{"compound": "thermal ALD of rhodium on Rh(211) with [RhCl(CO)2]2 as the precursor and O3 as the co-reactant", "system": "doses: 10 Pa for 2 s then 100 Pa for 10 s, with 5 s purges", "method": "a mean-field microkinetic model on optB88-vdW//rev-vdW-DF2 (worse than guessing on published processes)", "remark": "this model missed its lab check; every site acts as a step edge in the model; the model has no sink for the precursor's carbon, so any that stays limits growth; saturation is unsure, as dense layers rebuild the surface; unlimited, CVD-like growth from an endless supply of gas, with solid RhO2 favoured", "net growth per cycle (GPC) of Rh at 300 °C [atoms/nm²]": 0.72}
{"compound": "thermal ALD of RhSi on Si-terminated MnP-type RhSi(011) (axes b < a < c) from Rh(acac)(CO)2, then SiH2I2", "system": "doses: 10 Pa for 2 s then 100 Pa for 10 s, with 5 s purges, acac: acetylacetonate", "method": "a mean-field microkinetic model on optB88-vdW//rev-vdW-DF2 (worse than guessing on published processes)", "remark": "this model missed its lab check; growth from the precursor alone may be false; the precursor already loosens a ligand as it lands; the model has no sink for the precursor's carbon, so any that stays limits growth; some by-products' volatility is assumed; self-limited growth, with solid SiO2 favoured; the cycles swing, perhaps falsely, and their mean is taken", "net growth per cycle (GPC) of Rh at 400 °C [atoms/nm²]": 0.34, "net growth per cycle (GPC) of Si at 400 °C [atoms/nm²]": 0.45}